Computed values

rev-vdW-DF2//r2SCAN+rVV10 gives the reaction HfCl4 → HfCl3* + Cl* at a full inhibitor layer of aniline (bound by aniline → C6H6N* + ½ H2; 4.5 per nm²), less one molecule per cell, on pristine TiN(100) (1.78 nm² supercell) (remark: not checked against measurements) a ΔE_rxn (separated reactants → adsorbed products) of -2.36 eV.
r2SCAN+rVV10//rev-vdW-DF2 predicts that the reaction CHCHCHCCO* → CHCHCH* + CCO* on Cu(111) (remark: not checked against measurements) has a ΔE_rxn (species adsorbed separately) of 0.06 eV.
RPBE//rev-vdW-DF2 gives the reaction TaHCl4* + H* → TaCl4* + H2* on Al-terminated Al3Ta(110) (remark: this method puts whole depositions too far uphill; the program warned about an electronic state) a ΔE_rxn (species adsorbed separately) of -0.31 eV.
optB88-vdW//rev-vdW-DF2 gives the reaction ring-C6* → chain-C6* on Si-terminated tetragonal WSi2(112) (chain-C6: a chain of bare carbon atoms, ring-C6: a ring of bare carbon atoms) (remark: not checked against measurements; the surface itself rearranges; a pose that displaces a surface atom is lower) a ΔE_rxn (species adsorbed separately) of -1.79 eV.
RPBE//rev-vdW-DF2 gives the reaction SiH2I2* → SiHI2* + H* on Si-terminated ZrSi2(021) (axes c < a < b) (remark: not checked against measurements) a ΔE_rxn (species adsorbed separately) of -1.29 eV.
optB88-vdW//rev-vdW-DF2 gives Mo(HN(CH3)2)(NH2)* → Mo(NH2)* + HN(CH3)2* on the Mo/N-terminated β-Mo2N(001) surface (remark: this method puts whole depositions too far uphill) a ΔE_rxn (species adsorbed separately) of 0.12 eV.
optB88-vdW//rev-vdW-DF2 predicts that CHOH* → COH* + H* on Al/Rh-terminated RhAl(110) (remark: not checked against measurements) has a ΔE_rxn (species adsorbed separately) of -0.13 eV.
optB88-vdW//rev-vdW-DF2 predicts that the reaction Al(Me-amd)Cl2* → Al(Me-amd)Cl* + Cl* on Al-terminated RuAl(100) (Me-amd: N,N'-dimethylacetamidinate) (remark: this method puts whole depositions too far uphill) has a ΔE_rxn (species adsorbed separately) of 0.22 eV.
r2SCAN+rVV10 predicts that the reaction O-[C3H9Si]* + MoCp2H2 → O-MoH(C5H5)2* + [C3H9Si]H (MoCp2H2 = bis(cyclopentadienyl)dihydridomolybdenum) at a full inhibitor layer of (dimethylamino)trimethylsilane (bound by SiMe3(NMe2) + H* → SiC3H9* + C2H7N; 2.7 per nm²) on amorphous Al2O3 with 7.2 OH per nm² (1.11 nm² cell) (remark: not checked against measurements; one patch of a glass that a learned potential made; the slab has a lower form) has a ΔE_rxn (separated reactants → adsorbed products) of 1.10 eV and a reaction energy from the separated reactants to the separated products of 1.50 eV.
rev-vdW-DF2 gives the reaction acac* + H2O* → Hacac* + OH* on Ru(10-15) (Hacac: acetylacetone (enol), acac: acetylacetonate) (remark: not checked against measurements) a ΔE_rxn (species adsorbed separately) of -0.22 eV.
r2SCAN+rVV10//rev-vdW-DF2 gives the elementary step Ir(acac)(CO)2* → Ir(CO)2* + acac* over Ir(211) (acac: acetylacetonate) (remark: this method puts whole depositions too far uphill) a ΔE_rxn (species adsorbed separately) of -0.69 eV.
optB88-vdW//rev-vdW-DF2 gives the elementary step Co(CH3CH(CH2)NC(CH3)NCH(CH3)CH3)* ⟶ Co* + CH3CH(CH2)NC(CH3)NCH(CH3)CH3* on Al/Co-terminated CoAl(110) (remark: this method puts whole depositions too far uphill; the program warned about an electronic state) a ΔE_rxn (species adsorbed separately) of -0.32 eV.
RPBE//rev-vdW-DF2 gives AlF3(ads) → AlF2(ads) + F(ads) on the W(110) surface (remark: this method puts whole depositions too far uphill) a ΔE_rxn (species adsorbed separately) of 0.49 eV.
rev-vdW-DF2//r2SCAN+rVV10 gives the reaction [C4H10O3P]H* + Hf(NMe2)4 → [C4H10O3P]Hf(NMe2)3* + HNMe2 (Hf(NMe2)4 = tetrakis(dimethylamido)hafnium) at a full inhibitor layer of butylphosphonic acid (bound by BuPO3H2 + OH* → PC4H10O3* + H2O; 4.5 per nm²), less one molecule per cell, on hydroxylated m-ZrO2(-111), bridging OH coverage 4.5 nm⁻² (1.33 nm² supercell) (remark: not checked against measurements; a chelated product may be lower; the reference layer relaxed to a lower form) a ΔE_rxn (separated reactants → adsorbed products) of -1.60 eV and a reaction energy from the separated reactants to the separated products of -0.89 eV.
RPBE//r2SCAN+rVV10 gives the etch step *AlI + *I → AlI2(g) (the Al is an adatom, and takes I from the terrace) on (111) surface of aluminum carrying 3.6 I per nm² on the terrace (1.10 nm² surface cell) (remark: not checked against measurements; another form of the site takes a further ligand with no barrier; other bonds change too) a surface reaction energy before product desorption of -0.21 eV.
r2SCAN on r2SCAN+rVV10 geometries gives the reaction Mg-O + HF → Mg-F + H-O of one molecule with one Mg-O bond in glassy MgSiO3 (search over bonds of this kind, lowest result) (remark: the same calculation in r2SCAN+rVV10 missed its lab check on reaction energies; a learned potential made the glass; the search is unsure in glasses with a metal) an E(product) − E(empty glass) − E(free molecule) of -1.60 eV.